Simulation summary

La₃AgSiS₇ (P6₃) was studied in r2SCAN, where its hydrostatic piezoelectric charge coefficient equals 2.3 pC/N, its minimum principal converse piezoelectric coefficient d with the field along the polar axis equals -4.8 pC/N, its maximum shear piezoelectric coefficient equals 10.7 pC/N and its max. thickness-shear k² equals 1.9 %. K2TlClF4 (P4/mmm) was studied in r2SCAN, where its formation energy from the elements equals -2.35 eV/atom. ScGa3N4 (P3m1) was studied in r2SCAN, where its total magnetic moment per atom equals 0.00 μ_B/atom. Within r²SCAN+rVV10 with independent particles and r²SCAN+rVV10's gap, rhombohedral GeSe (R3m) is found to have an independent-particle electronic dielectric constant of 25.78 and a spread in the absorption edge across light polarizations of 0.10 eV. Within r2SCAN, BiHg2F5 (Pmc21) is found to have a mass density of 7.83 g cm⁻³ and a crystal binding energy relative to isolated atoms of 2.89 eV/atom. rhombohedral perovskite BiAlO₃ was studied in r2SCAN, where its formation energy from the elements equals -2.26 eV/atom. Within HSE06, α-Bi₂O₂(SeO₃) is found to have a formation energy from the elements of -1.06 eV/atom. In experiments on it, the formation enthalpy is -902.5 kJ/mol, or -1.169 eV/atom (polycrystal, 298.15 K, solution calorimetry). Within r2SCAN, Tl₃IF₂ (P3̄m1) is found to have a formation energy from the elements of -1.43 eV/atom.